First-principles data

Formula; Symmetry; System; Theory; Remark; Bond length B-Ni (at the defect, 64-site cell, one k-point) [Å]
diamond cubic Si; Fd-3m; B on Si's site next to interstitial Ni, charge -1, C3v symmetry; PBEsol at r2SCAN's lattice; further local modes may be missing; 2.024